DFT results

compound	space group	case	method	result
Mo2 Si12 Ta3 V1	C222, orthorhombic	spin polarisation off	r²SCAN	density 7.54 g/cm³; cohesive energy 5.74 eV/atom; states at Fermi level 0.378 per eV per atom
Ga1 Li1 Pd2	P6₃/mmc, hexagonal	-	r²SCAN	net moment 0.00 μB/atom
HgCd2Te3	Cmc21	-	r²SCAN+rVV10	volume 34.7 Å³/atom
Ge16 In4 Mg1 Na12 Zn12	I4̄3m, cubic	-	r²SCAN	energy of formation 0.02 eV/atom